NaMgBO3 in C2/c
functional: r2SCAN
magnitude of the Mg quadrupole coupling constant: 3.16 MHz
position of the highest-frequency peak in the magnesium NQR spectrum: 0.874 MHz
main component V_zz of the EFG tensor at B: 2.78 ×10²¹ V/m²
asymmetry parameter of the electric field gradient at B: 0.01
magnitude of the B quadrupole coupling constant: 2.73 MHz
position of the highest-frequency peak in the boron NQR spectrum: 1.36 MHz

VPd6In intermetallic in P4/mmm
functional: r2SCAN
total magnetic moment per atom: 0.00 μB per atom

potassium barium hydride K5BaH7 in Cmcm
functional: r2SCAN
calculated smallest direct band-gap energy E_g,dir: 3.31 eV

BaCuAg intermetallic in P-6m2
functional: r2SCAN
calculated band-gap energy: 0.00 eV